* silver cobalt gallium fluoride (AgCo₂GaF₈) [Cmmm], neutral interstitial hydrogen (Hᵢ), 24-atom supercell, elemental reference states: LAK (remark: not the ground state; doubtful: it includes the strain energy of another functional's geometry) defect formation energy -1.01 eV